Computed values

DFT-r2SCAN gives D011 nickel trialuminide an atomic volume of 14.3 Å³/atom.

DFT-PBEsol gives tetragonal In$_{8}$PtPd$_{3}$Zr$_{4}$ in I4/mmm, No. 139 an atomic volume of 19.2 Å³/atom.

DFT-r2SCAN predicts that Na4Al2Sc2Te3Se5 in Cm has an atomic volume of 24.4 Å³/atom.

DFT-r2SCAN gives monoclinic Sn$_{3}$Cu$_{3}$ZnSiP$_{8}$ in C2, No. 5 an atomic volume of 20.5 Å³/atom.

EAM (force field) predicts that CoPt2Cu in R-3m has an atomic volume of 12.9 Å³/atom.

DFT-HSE06 gives orthorhombic Fe$_{4}$ZrSiGe in Cmmm, No. 65 (remark: doubtful) an atomic volume of 14.4 Å³/atom.

PET-OMat-S (machine-learned potential) predicts that tetragonal Rh$_{5}$Y$_{4}$Ca in P4/mmm, No. 123 has an atomic volume of 20.2 Å³/atom.

MACE-MPA-0 (machine-learned potential) gives rhombohedral BiScSr$_{2}$O$_{6}$ in R-3, No. 148 an atomic volume of 14.3 Å³/atom.

DFT-PBEsol gives orthorhombic InRuZr in Cmcm, No. 63 an atomic volume of 18.6 Å³/atom.

HISS predicts that orthorhombic PdCs$_{2}$Te$_{2}$ in Pbam, No. 55 has an atomic volume of 38.2 Å³/atom.

DFT-PBEsol gives tetragonal PtSnO$_{4}$ in I4$_{1}$md, No. 109 an atomic volume of 11.5 Å³/atom.

DFT-PBEsol gives Y4TaN5 in I4 an atomic volume of 13.3 Å³/atom.